Simulation summary

## Cs2SnO2 in P21/c
r2SCAN+rVV10 results
D_calc: 5.04 g/cc
decomposition energy (negative if stable): 21 meV atom⁻¹
E_coh per atom: 3.70 eV per atom

## Ni Σ5(310) with B and Ta
VASP (PBEsol) results
work of separation: 5.15 J m-2
grain-boundary segregation energy E_seg: -1.24 eV per solute
embrittling energy: -0.561 eV per solute

## rhombohedral Cl₂OTh in #160
r2SCAN+rVV10 results
average volume per atom: 23 Å3/atom

## Si: silicon with 1 Ni, 1 P and 2 H added, and 2 Si removed, structure 983027
Our DFT code (PBEsol) results
energy relative to the initial configuration: 1.01 eV

## trigonal AlLaSi₂ in #164, (101̄1) slab
r²SCAN results
surface energy per unit area: 0.9 J m-2

## +0.5% strained H-Si-NH-Si-Br dimer structure
VASP (PBE, half hole) results
Si 2p binding energy shift of the left atom: 0.63 eV
ΔE_B(Si 2p) of the right atom: 1.32 eV

## Ge, doped with 10^19.8 cm⁻³ Ga, grown at 700 °C
VASP (PBEsol with hybrid band edges) results
remark: in holes, at the solubility limit
common logarithm of the doping limit per cubic centimetre: 20.49

## crystal of GaAs with zinc doping of 10^19.5 per cm³, thermally annealed at 400 °C following 500 °C growth at anion share 0.2 under hydrogen at 10^−1 bar
Our DFT code (r2SCAN) results
remark: in holes, at the solubility limit
common logarithm of the doping limit per cubic centimetre: 19.62